O6Pb2SnTi [P4/mmm, no. 123] by HSE06 → heat of formation -1.88 eV per atom
Hf6Fe5Co [Immm] by MACE-MPA-0 (machine-learned potential) → polycrystalline shear modulus in the Voigt-Reuss-Hill approximation 82.05 GPa, modulus of elasticity (Hill average) 207.4 GPa, Poisson's ratio (Voigt–Reuss–Hill average) 0.264, longitudinal wave velocity of the polycrystalline aggregate 4.497 km s⁻¹, shear sound speed (polycrystalline) 2.547 km s⁻¹, elastic-constant Debye temperature TD 338.8 K
alpha-cristobalite GeO2 [P41212] by HSE06 → ρ_calc 3.710 g/cm3, mean nearest-neighbour distance 1.736 Å, a-axis lattice constant 5.097 Å, lattice constant c 7.211 Å, average distance d_avg from Ge to the 4 nearest atoms 1.737 Å; vs measured: a = 4.99, c = 7.06 Å (α-cristobalite type); GeO2 (rutile structure, P42/mnm): density 6.279 g/cm³ (298 K)
ZrSnSe4 [P2/m] by r²SCAN+D3(BJ) → theoretical band gap 0.00 eV
T′-La2CuO4 [I4/mmm], Co substituting for Cu, 1 in 5 by HSE06 → N(E) within ~0.4 eV of EF 0.044 states/eV per atom, spin polarisation near the Fermi level -99.90 %, total magnetic moment per cell 5 μ_B, maximum site-projected spin moment 1.913 μ_B
(11-20) LiPbYb surface [P-6m2, no. 187], 4.8 Å film by HSE06 → work function φ 3.42 eV
C3OSc8Se4 [R-3m, no. 166], S_Se center (site 1 of 2), 1 in 8 by r²SCAN → N(E) within ~0.4 eV of EF 0.279 states/eV per atom
AlC2Nb4P [P-6m2, no. 187] by BEEF-vdW (remark: doubtful: it includes the strain energy of another functional's geometry) → heat of formation -0.69 eV per atom
InGaAs2 [I-42d], (110) surface, 12.5 Å film by PBEsol → electron affinity χ 4.15 eV
(11-20) AlLaO6W surface [P312, no. 149], 5.1 Å film by r²SCAN → electron affinity χ 4.30 eV
(100) Mg4ScSe5 surface [I4/mmm, no. 139], 5.8 Å film by HSE06 (remark: doubtful: it includes the strain energy of another functional's geometry) → surface energy σ 0.85 J m-2
ordered Ge2.5Si2.5C [P1, no. 1], neutral V_Ge center (site 4 of 5), 24-atom cell, from the pure elements by PET-MAD-S 1.6 (machine-learned potential) → E_form 1.45 eV
Cs2Se4TlV [I-42m, no. 121] by HSE06 → heat of formation -1.00 eV per atom
(100) AlMgPt2 surface [I4/mmm, no. 139], 8.2 Å film by PBEsol → N(E) within ~0.2 eV of EF 0.384 states/eV per atom
CaITeTl [R3m, no. 160], two-dimensional crystal, 1 layer by SCAN+rVV10 → energy of cleavage 0.30 J m-2
Ni2PdRh2 [Immm, no. 71] by HSEsol (remark: doubtful: the cells may be in different spin or electronic states, so their differences needn't come from the stated change) → mixing energy relative to Rh4Pd and Ni4Pd in the Immm structure -36.70 meV per atom